DFT results

Within transition-state theory on optB88-vdW//r²SCAN+rVV10, the reaction [C4H9S]* + WCl5 → Cl* + [C4H9S]WCl4 at a full inhibitor layer of butanethiol (bound by BuSH → C4H9S* + ½ H2; 5.6 per nm²), less one molecule per cell, on TiN(100) (clean surface) (1.78 nm² surface unit cell, gas-phase pressure of 10 Pa) (remark: not checked against measurements; from a constrained structure, not a true saddle; the reference layer relaxed to a lower form; the top may be a constrained point on the way into the layer; with estimated vibrations) is found to have a log10 of the reaction probability per collision (400 °C) of -7.0.